Relaxed structures from a DFT study of the ligand transfer F* + BCl3 → Cl* + BFCl2, which hands Cl to a top Al atom (originally bonded to 6 F) on α-AlF3(01-12) at its sixfold site

They can include metastable forms and reference structures, such as a clean host or a free molecule. Learned potentials proposed many of the starting structures, and made any amorphous part.

A slab (Al48BCl3F144), relaxed in r2SCAN+rVV10 with the first 56 atoms held:
196
Lattice="13.872 0 0 0.5614 13.8607 0 0 0 27.5" pbc="T T F"
F 6.68 0.451 6
F 13.616 0.451 6.001
F 3.353 3.916 6
F 10.285 3.914 6.001
F 6.958 7.379 6.001
F 13.898 7.383 6
F 3.633 10.847 6
F 10.57 10.849 6
F 1.965 0.369 7.363
F 8.901 0.369 7.363
F 3.991 1.794 7.396
F 10.927 1.794 7.397
F 5.574 3.834 7.363
F 12.509 3.834 7.362
F 0.663 5.26 7.395
F 7.6 5.259 7.396
F 2.246 7.3 7.363
F 9.181 7.299 7.362
F 4.272 8.725 7.396
F 11.207 8.725 7.395
F 5.854 10.765 7.363
F 12.791 10.765 7.363
F 0.944 12.19 7.396
F 7.88 12.19 7.396
Al 0.153 0.141 7.579
Al 7.089 0.141 7.579
Al 3.762 3.606 7.579
Al 10.697 3.606 7.58
Al 0.434 7.072 7.579
Al 7.37 7.071 7.579
Al 4.042 10.536 7.579
Al 10.978 10.537 7.579
Al 3.605 0.18 7.966
Al 10.541 0.18 7.967
Al 0.277 3.646 7.966
Al 7.214 3.645 7.967
Al 3.886 7.111 7.966
Al 10.822 7.111 7.965
Al 0.559 10.576 7.966
Al 7.494 10.576 7.966
F 6.93 1.913 8.076
F 13.866 1.913 8.076
F 2.002 3.298 8.083
F 8.938 3.297 8.086
F 3.603 5.378 8.076
F 10.539 5.378 8.075
F 5.611 6.763 8.085
F 12.546 6.763 8.082
F 7.211 8.843 8.075
F 14.147 8.843 8.077
F 2.283 10.227 8.084
F 9.219 10.228 8.083
F 3.883 12.308 8.076
F 10.819 12.308 8.077
F 5.891 13.693 8.084
F 12.827 13.693 8.084
F 4.142 3.337 9.424
F 11.073 3.343 9.426
F 0.811 6.801 9.419
F 7.746 6.807 9.425
F 4.425 10.262 9.418
F 11.352 10.271 9.424
F 8.036 13.736 9.423
F 1.081 13.752 9.453
F 3.286 0.622 9.603
F 10.243 0.602 9.621
F 6.9 4.067 9.617
F 13.841 4.055 9.618
F 3.574 7.531 9.616
F 10.506 7.533 9.614
F 7.181 10.999 9.616
F 14.116 10.998 9.613
F 5.467 0.605 10.845
F 12.401 0.601 10.931
F 0.673 2.01 10.929
F 7.604 2.016 10.895
F 2.133 4.057 10.877
F 9.062 4.065 10.88
F 4.273 5.477 10.891
F 11.208 5.483 10.884
F 5.735 7.526 10.881
F 12.669 7.53 10.874
F 0.948 8.941 10.865
F 7.881 8.949 10.89
F 2.414 10.987 10.867
F 9.341 10.995 10.882
F 4.57 12.408 10.854
F 11.491 12.411 10.887
Al 7.213 0.278 11.14
Al 3.88 3.738 11.139
Al 10.816 3.742 11.145
Al 0.55 7.207 11.136
Al 7.488 7.209 11.142
Al 4.161 10.67 11.131
Al 11.097 10.673 11.142
Al 0.28 0.271 11.209
Al 3.753 0.277 11.306
Al 0.697 10.667 11.347
Al 10.685 0.281 11.364
Al 0.415 3.743 11.357
Al 7.352 3.748 11.352
Al 4.021 7.209 11.352
Al 10.958 7.212 11.352
Al 7.63 10.679 11.355
F 3.508 2.034 11.619
F 10.423 2.045 11.616
F 5.598 3.42 11.612
F 12.531 3.426 11.616
F 7.1 5.509 11.617
F 14.035 5.511 11.601
F 2.268 6.886 11.61
F 9.203 6.888 11.613
F 3.776 8.973 11.615
F 10.705 8.974 11.613
F 12.812 10.344 11.607
F 5.876 10.354 11.612
F 7.377 12.444 11.614
F 14.324 12.42 11.62
F 2.582 13.794 11.605
F 9.485 13.818 11.614
F 6.884 0.732 12.891
F 3.575 4.18 12.886
F 10.5 4.212 12.879
F 7.179 7.674 12.879
F 14.115 7.674 12.87
F 3.859 11.148 12.866
F 10.777 11.134 12.876
F 4.233 0.007 13.013
F 13.892 0.688 12.955
F 11.052 -0.001 13.08
F 0.819 3.512 13.068
F 7.733 3.472 13.074
F 4.409 6.927 13.069
F 11.345 6.944 13.072
F 1.101 10.359 13.053
F 8.002 10.423 13.083
F 2.195 0.686 14.234
F 1.245 12.5 14.321
F 9.049 0.618 14.411
F 11.187 2.143 14.382
F 5.716 4.092 14.408
F 12.65 4.111 14.406
F 0.938 5.624 14.4
F 7.862 5.611 14.413
F 2.398 7.57 14.416
F 9.329 7.562 14.419
F 4.543 9.072 14.372
F 11.468 9.077 14.423
F 12.939 11.026 14.369
Al 7.305 0.425 14.543
F 4.266 2.143 14.536
Al 3.976 3.907 14.541
Al 10.914 3.881 14.529
Al 7.589 7.348 14.528
Al 0.651 7.356 14.522
Al 4.25 10.8 14.516
Al 11.201 10.816 14.524
F 5.988 11.032 14.456
F 8.102 12.551 14.455
Al 0.451 0.38 14.68
Al 3.875 0.378 14.759
Al 10.838 0.403 14.922
Al 0.542 3.877 14.905
Al 7.488 3.87 14.912
Al 4.16 7.342 14.908
Al 11.096 7.328 14.919
Al 0.831 10.806 14.882
Al 7.763 10.788 14.936
F 5.635 0.136 15.145
F 12.616 0.086 15.087
F 0.259 2.105 15.075
F 7.177 2.065 15.139
F 2.358 3.578 15.114
F 9.28 3.568 15.092
F 3.861 5.544 15.145
F 10.785 5.529 15.132
F 5.959 7.03 15.094
F 12.896 7.031 15.096
F 0.529 9 15.121
F 7.463 8.992 15.135
F 2.641 10.489 15.11
F 9.565 10.507 15.097
F 4.118 12.488 15.062
F 11.079 12.46 15.136
F 1.102 0.067 16.387
F 3.372 0.72 16.451
F 0.253 4.332 16.477
F 7.168 4.281 16.49
F 10.796 7.745 16.498
F 3.882 7.786 16.483
F 0.504 11.225 16.454
F 7.467 11.192 16.519
Cl 10.437 0.971 16.949
B 2.169 0.358 17.379
Cl 3.16 12.727 18.231
Cl 1.77 1.829 18.275

A slab (Al48BCl3F144), relaxed in r2SCAN+rVV10 with the first 56 atoms held:
196
Lattice="13.872 0 0 0.5614 13.8607 0 0 0 27.5" pbc="T T F"
F 6.68 0.451 6
F 13.616 0.451 6.001
F 3.353 3.916 6
F 10.285 3.914 6.001
F 6.958 7.379 6.001
F 13.898 7.383 6
F 3.633 10.847 6
F 10.57 10.849 6
F 1.965 0.369 7.363
F 8.901 0.369 7.363
F 3.991 1.794 7.396
F 10.927 1.794 7.397
F 5.574 3.834 7.363
F 12.509 3.834 7.362
F 0.663 5.26 7.395
F 7.6 5.259 7.396
F 2.246 7.3 7.363
F 9.181 7.299 7.362
F 4.272 8.725 7.396
F 11.207 8.725 7.395
F 5.854 10.765 7.363
F 12.791 10.765 7.363
F 0.944 12.19 7.396
F 7.88 12.19 7.396
Al 0.153 0.141 7.579
Al 7.089 0.141 7.579
Al 3.762 3.606 7.579
Al 10.697 3.606 7.58
Al 0.434 7.072 7.579
Al 7.37 7.071 7.579
Al 4.042 10.536 7.579
Al 10.978 10.537 7.579
Al 3.605 0.18 7.966
Al 10.541 0.18 7.967
Al 0.277 3.646 7.966
Al 7.214 3.645 7.967
Al 3.886 7.111 7.966
Al 10.822 7.111 7.965
Al 0.559 10.576 7.966
Al 7.494 10.576 7.966
F 6.93 1.913 8.076
F 13.866 1.913 8.076
F 2.002 3.298 8.083
F 8.938 3.297 8.086
F 3.603 5.378 8.076
F 10.539 5.378 8.075
F 5.611 6.763 8.085
F 12.546 6.763 8.082
F 7.211 8.843 8.075
F 14.147 8.843 8.077
F 2.283 10.227 8.084
F 9.219 10.228 8.083
F 3.883 12.308 8.076
F 10.819 12.308 8.077
F 5.891 13.693 8.084
F 12.827 13.693 8.084
F 4.137 3.343 9.426
F 11.076 3.344 9.425
F 0.811 6.807 9.425
F 7.745 6.797 9.422
F 4.421 10.266 9.421
F 11.359 10.264 9.422
F 1.096 13.734 9.418
F 8.012 13.749 9.454
F 3.311 0.608 9.616
F 10.233 0.603 9.614
F 6.906 4.057 9.621
F 13.84 4.071 9.616
F 3.575 7.535 9.616
F 10.509 7.536 9.615
F 7.166 11.009 9.603
F 14.119 10.998 9.616
F 7.878 8.937 10.844
F 5.468 0.597 10.936
F 12.399 0.599 10.868
F 0.671 2.019 10.878
F 7.606 2.01 10.929
F 2.129 4.067 10.886
F 9.066 4.064 10.884
F 4.274 5.483 10.884
F 11.212 5.486 10.883
F 5.737 7.528 10.887
F 12.673 7.532 10.88
F 0.948 8.947 10.885
F 2.413 10.994 10.883
F 9.346 10.984 10.866
F 4.561 12.407 10.874
F 11.502 12.403 10.87
Al 0.275 0.279 11.134
Al 3.881 3.741 11.145
Al 10.817 3.742 11.145
Al 0.552 7.208 11.142
Al 7.488 7.202 11.139
Al 4.163 10.672 11.135
Al 11.102 10.673 11.138
Al 7.219 0.271 11.21
Al 10.687 0.275 11.348
Al 7.629 10.665 11.306
Al 3.747 0.28 11.353
Al 0.416 3.746 11.355
Al 7.353 3.741 11.363
Al 4.022 7.209 11.353
Al 10.96 7.213 11.352
Al 0.697 10.677 11.352
F 3.489 2.045 11.616
F 10.433 2.04 11.609
F 5.596 3.426 11.616
F 12.536 3.423 11.612
F 7.101 5.511 11.617
F 14.037 5.511 11.615
F 2.27 6.889 11.615
F 9.205 6.893 11.615
F 3.774 8.974 11.615
F 10.709 8.977 11.615
F 5.881 10.341 11.605
F 12.816 10.35 11.617
F 7.386 12.409 11.62
F 14.319 12.439 11.613
F 2.552 13.811 11.594
F 9.507 13.791 11.609
F 13.851 0.745 12.867
F 3.577 4.213 12.881
F 10.523 4.227 12.876
F 7.189 7.687 12.885
F 14.118 7.671 12.88
F 3.878 11.137 12.878
F 10.781 11.138 12.881
F 6.973 0.688 12.962
F 8.019 10.301 13.018
F 0.797 3.477 13.078
F 7.745 3.494 13.079
F 4.413 6.938 13.075
F 11.347 6.962 13.076
F 1.096 10.405 13.068
F 11.659 13.832 13.051
F 4.666 13.85 13.063
F 8.135 12.45 14.232
F 11.21 2.139 14.268
F 2.125 0.64 14.398
F 9.103 0.602 14.392
F 4.268 2.143 14.401
F 5.73 4.102 14.427
F 0.927 5.609 14.42
F 7.874 5.618 14.43
F 2.395 7.559 14.429
F 9.331 7.591 14.419
F 4.542 9.074 14.395
F 11.477 9.097 14.446
F 12.952 11.048 14.392
F 1.244 12.536 14.412
Al 0.391 0.415 14.515
Al 3.992 3.878 14.528
Al 10.922 3.869 14.527
F 12.664 4.089 14.464
Al 0.65 7.345 14.531
Al 7.597 7.348 14.533
Al 4.247 10.804 14.53
Al 11.217 10.837 14.53
F 6.019 10.997 14.499
Al 7.361 0.345 14.691
Al 7.805 10.775 14.759
Al 3.884 0.397 14.898
Al 10.841 0.431 14.891
Al 7.494 3.84 14.922
Al 0.561 3.857 14.931
Al 4.16 7.326 14.913
Al 11.097 7.329 14.921
Al 0.834 10.797 14.908
F 5.644 0.043 15.032
F 12.632 0.073 15.049
F 0.256 2.054 15.137
F 7.192 2.058 15.126
F 2.363 3.559 15.096
F 9.299 3.551 15.087
F 3.868 5.531 15.136
F 10.788 5.531 15.117
F 12.894 7.032 15.105
F 5.971 7.061 15.107
F 0.522 8.996 15.122
F 2.629 10.469 15.104
F 9.562 10.513 15.087
F 4.126 12.441 15.132
F 7.488 9.031 15.169
F 11.088 12.476 15.155
F 7.554 11.367 16.437
F 8.299 13.607 16.413
F 3.575 0.814 16.476
F 0.298 4.281 16.514
F 7.208 4.282 16.497
F 10.792 7.749 16.499
F 3.888 7.774 16.49
F 0.525 11.21 16.486
Cl 10.624 1.155 16.895
B 7.975 12.528 17.383
Cl 9.456 12.003 18.205
Cl 6.539 12.967 18.315
